Simulation summary

Crystal & Symmetry & Functional & Calculated electronic band gap [eV] \\
\hline
Na2H4TeO6 & C2/c & HSE06 & 4.92 \\
Sn6As2Se3S & C2/m & HSE06 & 0.00 \\
AgScSnS4 & Imma & HSE06 & 0.91 \\
Sr3Y3ScSe8 & R-3m & HSE06 & 0.00 \\
ThCuAsO & P4/nmm & HSE06 & 0.00 \\
BaZn(SeO4)2 & R-3 & HSE06 & 5.37 \\
K3CeNp2O9 & Cm & HSE06 & 2.74 \\
MnAl2I2Br6 & C2/m & r2SCAN+U+rVV10 & 3.78 \\
Zr5Si2Te2 & Cmce & r²SCAN & 0.00 \\
Pd4AuTe & Cmmm & r²SCAN & 0.00 \\
C3H6NNaO4 & P2_1/c & HSE06 & 4.99 \\
samsonite (Ag4MnSb2S6) & - & HSE06 & 2.10 \\
Y5In4 & P6_3/mcm & r²SCAN & 0.00 \\
Y3CuS & Pnma & r²SCAN & 0.00 \\
Ba3CuPtO6 & C2/c & HSE06 & 3.22 \\
Sr2Ga2SiO7 & P21 & HSE06 & 5.28 \\